Calculated properties

| compound | space group | system | method | remark | hole effective mass (harmonic mean over directions) [m_0] |
|---|---|---|---|---|---|
| Ag2BrI | C2/m | +2.4% shear strain between [010] and [100] | GGA-PBE | doubtful | 0.529 |
| SeO2 | Pmc21 | - | PBE+D3(BJ) | - | 2.339 |
| tetragonal B2Ga3N5 | I-4m2, no. 119 | - | r²SCAN | - | 0.514 |
| Ba2ZrTiO6 | P4/mmm | +1.2% shear strain between [100] and [001] | optB88-vdW | - | 1.310 |